{"formula": "macedonite (PbTiO3)", "case": "-2.4% uniaxial strain along [100]", "xc": "AM05", "calculated direct band gap [eV]": 2.618}